- RbW (space group Pm-3m): DFT (PBEsol) (remark: doubtful: the cell and its end members may not have kept one structure) energy of mixing from Rb and W in the Im-3m structure 3560 meV/atom